DFT results

Q: What does r2SCAN+U give for MgFeO2 in Fddd?
A: The volume is 9.8 A^3/atom.

Task: estimate the r2SCAN+rVV10 result for Pd2Se3 in C2/c, monoclinic (spin-paired calculation).
Answer: volume 20.1 A^3/atom